Calculated properties

Q: What does DFT-LDA give for ordered In0.5Ga0.5P0.5As0.5 (R3m, #160) (+1.2% biaxial strain in the (0001) plane)?
A: The total energy per atom referenced to zero strain is 2.727 meV per atom and the avg. in-plane stress (+ = tension) is 1.623 GPa.

Q: What does GGA-PBE give for BaSr2Zr3O9 (Cmmm, #65) (remark: doubtful)?
A: The hole eff. mass (directional harmonic avg.) is 1.288 m_0.